Simulation summary

formula	symmetry	case	lab value	method	remark	result
SnSi₂O₆	#21	-	-	SCAN	-	hole conductivity effective mass (directional harmonic mean) 1.950 m_0
CaBi2GeO6	R3	-	-	DFT (r2SCAN)	doubtful	hole conductivity effective mass (directional harmonic mean) 3.453 m_0
Tl2SeCl4Br2	I4/mmm	-3% biaxial strain in the (001) plane	-	DFT (r2SCAN)	-	hole conductivity effective mass (directional harmonic mean) 1.087 m_0; elastic strain energy 5.985 meV atom⁻¹; average in-plane stress (tensile positive) -1.136 GPa
cubic SrSnO3	Pm-3m	-	-	BLYP+D3(BJ)	doubtful	hole conductivity effective mass (directional harmonic mean) 1.074 m_0
Hg₃STe₂	#1	-	-	DFT (PBEsol)	-	hole conductivity effective mass (directional harmonic mean) 0.758 m_0
C₁₄H₄S₁₂	#4	-	-	mTASK	-	hole conductivity effective mass (directional harmonic mean) 1.384 m_0
CdSe	#166	-	CdSe (P63mc): hole mass 0.6 m_e	GLLB-SC	-	hole conductivity effective mass (directional harmonic mean) 0.363 m_0
In₂S₃	#9	-4.5% uniaxial deformation along [010]	-	PBEsol+D3	-	hole conductivity effective mass (directional harmonic mean) 1.187 m_0
ilmenite-type TiZnO₃	#148	under biaxial strain of +3% in the (0001) plane, other dimensions fixed	-	hybrid DFT (HSE06)	doubtful	hole conductivity effective mass (directional harmonic mean) 1.546 m_0
PdCs₂S₂	#71	-	-	DFT (PBEsol)	-	hole conductivity effective mass (directional harmonic mean) 1.080 m_0
Sc₂GeSe₄	#1	P1 ordering, 61% unlike pairs	-	DFT (r2SCAN)	-	hole conductivity effective mass (directional harmonic mean) 0.706 m_0; total energy with respect to the C2/m-ordered phase 4.182 meV atom⁻¹
BaCa3Mg4Bi4H4	I4mm	-	-	vdW-DF2	-	hole conductivity effective mass (directional harmonic mean) 0.267 m_0
GaAl4As5	I-4m2	+2% uniaxial strain along [110], other dimensions held	-	vdW-DF	-	hole conductivity effective mass (directional harmonic mean) 0.225 m_0
CsZnAs3O6	R3	-	-	mBJ	doubtful	hole conductivity effective mass (directional harmonic mean) 1.432 m_0
Cu₆PNbS₈	#115	-	-	DFT (PBEsol)	-	hole conductivity effective mass (directional harmonic mean) 0.882 m_0
Ge₃Si₃N₈	#146	+3% uniaxial deformation along [0001]	-	DFT (PBEsol)	doubtful	hole conductivity effective mass (directional harmonic mean) 1.315 m_0
CaSbAsO₆	#162	in the SrSbAsO₆ lattice	-	DFT (LDA)	doubtful	hole conductivity effective mass (directional harmonic mean) 4.891 m_0
AgYS2	Amm2	-	-	TASK	doubtful	hole conductivity effective mass (directional harmonic mean) 1.786 m_0
Cd2HgZnTe4	Cm	+1.5% shear strain between [001] and [010]	-	DFT (r2SCAN)	-	hole conductivity effective mass (directional harmonic mean) 0.159 m_0; elastic strain energy 0.424 meV atom⁻¹; tangential stress 0.270 GPa
GaNaTe₂	#66	-	-	DFT (r2SCAN)	doubtful	hole conductivity effective mass (directional harmonic mean) 0.819 m_0
Pb₂Zn₂GeO₈	#12	in the Zn₂Sn₂GeO₈ lattice	-	DFT (PBEsol)	doubtful	hole conductivity effective mass (directional harmonic mean) 4.402 m_0
Pb₂Cd₅Se₇	#160	-	-	DFT (PBEsol)	-	hole conductivity effective mass (directional harmonic mean) 1.164 m_0
SnZr₃HfO₁₀	#160	-	-	DFT (PBEsol)	-	hole conductivity effective mass (directional harmonic mean) 0.865 m_0
C₁₂H₆Se₆	#15	-	-	PBEsol+D3(BJ)	doubtful	hole conductivity effective mass (directional harmonic mean) 3.791 m_0